Computed values

hexagonal Co3NiCu2(11-20) (P-6m2), film thickness 6.2 Å by DFT (r2SCAN) => average nearest-neighbor distance 2.384 Å, separation of the film's two opposite outermost atomic planes 4.905 Å, separation of the closest pair of atoms 2.339 Å
monoclinic PtNiCu6(010) (C2/m), film thickness 5.5 Å by DFT (PBEsol) => vacuum work function 5.0 eV
hexagonal ZrCu3(0001) (P6_3/mmc), film thickness 10.4 Å by MS0 (remark: doubtful: it includes the strain energy of another functional's geometry) => surface energy γ 1.8 J m⁻²
cubic Ca4Ag16Bi3Sb (P-43m) by DFT (PBEsol) => B_0 80 GPa